{"formula": "YRhPt₂", "sg": "P4/mmm", "case": "neutral yttrium on the platinum site, supercell size: 32 atoms, reference: pure elements", "xc": "PET-OMAD-S (machine-learned potential)", "energy of formation [eV]": 0.24}
{"formula": "HfZr₅TiN₇", "sg": "Cm", "xc": "r²SCAN", "DOS within ~0.4 eV of EF [states/eV per atom]": 0.339}
{"formula": "GaAl₄PAs₄", "sg": "Cm", "xc": "HSE06", "enthalpy of formation [eV per atom]": -0.61}
{"formula": "Rb3MnH5", "sg": "I4/mcm", "case": "neutral H vacancy (1-fold site), 36-atom cell", "xc": "PBEsol", "remark": "not the ground state", "cell spin magnetic moment [μB]": 19, "largest single-site spin moment (m_max) [μB]": 3.439}
{"formula": "ZrNiInSe₃", "sg": "Cmcm", "case": "manganese incorporated on the nickel sublattice, site fraction 1/6", "xc": "r2SCAN+rVV10", "remark": "doubtful: the run may have ended in a false, metastable or unconverged electronic or spin state", "degree of spin polarisation around EF [%]": -33.47, "cell spin magnetic moment [μB]": 8.458}
{"formula": "Sr₂LaFe₃O₉", "sg": "P3̄m1", "xc": "r²SCAN", "magnetic moment [μ_B/atom]": 0.80}
{"formula": "CrPt2Ni", "sg": "I-4m2", "case": "Fe substituting for Ni, 1 in 8", "xc": "PBEsol", "DOS within ~0.4 eV of EF [states/eV per atom]": 1.144, "degree of spin polarisation around EF [%]": -1.61, "cell spin magnetic moment [μB]": 3.369, "largest single-site spin moment (m_max) [μB]": 2.684}
{"formula": "SrSnGeO₅", "sg": "C2/c", "case": "lead incorporated on the tin sublattice, site fraction 1/4", "xc": "r²SCAN", "lattice parameter a [angstrom]": 6.941, "b-axis length [angstrom]": 9.383, "lattice constant c [angstrom]": 7.344, "average distance from the dopant site to its 6 nearest neighbors [angstrom]": 2.168, "relative change in mean atomic volume [%]": 1.342}
{"formula": "MnSe", "sg": "R3̄m", "xc": "HSE06", "remark": "not the ground state; doubtful: the result may owe much to the strain of another method's geometry", "DOS within ~0.4 eV of EF [states/eV per atom]": 0.093, "degree of spin polarisation around EF [%]": 40.04}
{"formula": "MnFeCo₆Ga₄", "sg": "I4/mmm", "xc": "PBEsol", "density [g/cm³]": 9.059, "mean distance to the closest neighbouring atom [angstrom]": 2.445, "lattice parameter a [angstrom]": 4.029, "lattice constant c [angstrom]": 16.79, "mean interatomic distance between iron and its 8 nearest neighbouring atoms [angstrom]": 2.429, "mean interatomic distance between manganese and its 8 nearest neighbouring atoms [angstrom]": 2.429}
{"formula": "Ti₂NbMoSe₈", "sg": "P1", "case": "bismuth incorporated on the selenium sublattice (site 1 of 4), site fraction 1/32", "xc": "BEEF-vdW", "DOS within ~0.4 eV of EF [states/eV per atom]": 0.611}
{"formula": "Zn₄HgSeTe₄", "sg": "P1", "xc": "PET-OMat-S+D3(BJ) (machine-learned potential)", "enthalpy of formation [eV per atom]": -0.36}
{"formula": "Ga₄AlP₂As₃", "sg": "Imm2", "case": "germanium incorporated on the arsenic sublattice (site 2 of 3), site fraction 1/15", "xc": "r2SCAN+SOC", "remark": "doubtful: it includes the strain energy of another functional's geometry", "substitutional energy [eV]": 1.86}
{"formula": "BaAg₂Al(101̄0) slab", "sg": "P6₃/mmc", "case": "4.0 Å thick film", "xc": "r²SCAN", "E_surf [J m-2]": 0.91}
{"formula": "WPt4Cu3", "sg": "I4/mmm", "case": "(100) surface, 9.7 Å film", "xc": "PBEsol", "WF [eV]": 5.20}
{"formula": "Ti₄Ni₂O", "sg": "Fd3̄m", "case": "nitrogen incorporated on the oxygen sublattice, site fraction 1/4", "xc": "PBEsol+DMFT", "maximum long-time d-shell magnetic moment in the paramagnetic phase [μB]": 0.347, "max. instantaneous d moment [μB]": 1.660}